Formula, Symmetry, System, Theory, Remark, Result
hcp Ag, "P63/mmc, hexagonal", ε_biax = -0.75% in the (11-20) plane, PBEsol, -, density of states within about 0.2 eV of the Fermi energy 0.288 states/eV per atom; mean Fermi speed 12.84 10⁵ m/s; strain energy 1.041 meV per atom; half-trace of the in-plane stress tensor (compression negative) -1.256 GPa
PtPd5Si3, "Amm2, orthorhombic", +2.25% uniaxial strain parallel to [001], r2SCAN, -, density of states within about 0.2 eV of the Fermi energy 0.194 states/eV per atom
La2FeNiGa4, "Amm2, orthorhombic", -, vdW-DF-C09, -, density of states within about 0.2 eV of the Fermi energy 0.754 states/eV per atom; spin polarisation near the Fermi level -9.97 %; maximum local spin moment 1.955 μB
TiMoRu6, "P-6m2, hexagonal", -, PBEsol, -, density of states within about 0.2 eV of the Fermi energy 1.262 states/eV per atom
SnO, "C2/m, monoclinic", -, rev-vdW-DF2, -, density of states within about 0.2 eV of the Fermi energy 0.160 states/eV per atom
Ga2Sn, "P63/mmc, hexagonal", -, RPBE, doubtful, density of states within about 0.2 eV of the Fermi energy 0.359 states/eV per atom
TaAl, "R-3m, rhombohedral", -, LDA, -, density of states within about 0.2 eV of the Fermi energy 0.602 states/eV per atom; mean Fermi speed 5.097 10⁵ m/s
orthorhombic RuB2, -, "+2% [001] uniaxial strain, lateral dimensions fixed", AM05, -, density of states within about 0.2 eV of the Fermi energy 0.218 states/eV per atom
MoAg, P-6m2, -, PBEsol+SOC, -, density of states within about 0.2 eV of the Fermi energy 0.730 states/eV per atom; mean Fermi speed 5.938 10⁵ m/s
TaAgO3, "Pm-3m, cubic", -, PBEsol, -, density of states within about 0.2 eV of the Fermi energy 1.305 states/eV per atom
InBAs2, "P3m1, trigonal", -, PBEsol, -, density of states within about 0.2 eV of the Fermi energy 0.181 states/eV per atom; mean Fermi speed 4.253 10⁵ m/s
HfTiIr2Si4, Pm, -1% biaxial strain in the (001) plane, PBEsol, -, density of states within about 0.2 eV of the Fermi energy 0.550 states/eV per atom; strain energy 2.476 meV per atom; half-trace of the in-plane stress tensor (compression negative) -2.716 GPa